Computed values

Formula; Space group; System; Functional; Remark; Result; lab value
In3Al2BN6; P3m1, No. 156; -; DFT (PBE); -; hole eff. mass (directional harmonic avg.) 0.339 m_0; -
ordered MoS0.25Se0.25Te1.5; Pm, No. 6; uniaxially strained by -1.5% along [010]; rev-vdW-DF2; -; "hole eff. mass (directional harmonic avg.) 2.591 m_0; total energy per atom referenced to zero strain 2.370 meV/atom; uniaxial normal stress (compression negative) -2.087 GPa"; -
Zn2Sc3AlO8; R-3m, No. 166; -; PBEsol+U; -; hole eff. mass (directional harmonic avg.) 0.953 m_0; -
ordered Sn0.25Si0.75O2; C2, No. 5; biaxially strained by -1.2% in the (001) plane; revPBE+D3(BJ); -; hole eff. mass (directional harmonic avg.) 3.407 m_0; -
ZnIn2Se4; Aem2, No. 39; -; DFT (PBEsol); doubtful; hole eff. mass (directional harmonic avg.) 0.227 m_0; -
YInTe2Cl2; -; 2D sheet, strained +1.2% along both in-plane axes; GLLB-SC; -; hole eff. mass (directional harmonic avg.) 0.781 m_0; -
LaLuTaNbO8; P2, No. 3; (010) plane strained biaxially by +2%, remaining dimensions unchanged; LAK; -; hole eff. mass (directional harmonic avg.) 2.148 m_0; -
Na3AgH4O4; Cm; -; RPBE; doubtful; hole eff. mass (directional harmonic avg.) 2.789 m_0; -
galena (PbS); Fm-3m; +1.6% uniaxial strain along [001]; DFT (PBE); -; hole eff. mass (directional harmonic avg.) 0.116 m_0; unstrained PbS (Fm-3m): hole mass 0.1 m_e (approximate)
TiNbNO3; P2_1, No. 4; -; SCAN; doubtful; hole eff. mass (directional harmonic avg.) 1.169 m_0; -
Sc2GaBiO6; Cm, No. 8; -; DFT-LDA; doubtful; hole eff. mass (directional harmonic avg.) 1.586 m_0; -
LiInSn2O6; Pmm2, No. 25; -; DFT (PBEsol); doubtful; hole eff. mass (directional harmonic avg.) 3.211 m_0; -
AlPb2NbO6; Pmm2, No. 25; keeping the ScPb2NbO6 lattice; DFT (r2SCAN); -; hole eff. mass (directional harmonic avg.) 0.722 m_0; -
AlTaN2O; C2/m, No. 12; -; DFT (PBEsol); -; hole eff. mass (directional harmonic avg.) 0.768 m_0; -
HfWO5; Pmn2_1, No. 31; at 4 gigapascals; DFT (r2SCAN); doubtful; hole eff. mass (directional harmonic avg.) 1.918 m_0; -
ScTaO4; Cmc2_1, No. 36; at 10 gigapascals; DFT (r2SCAN); -; hole eff. mass (directional harmonic avg.) 2.171 m_0; -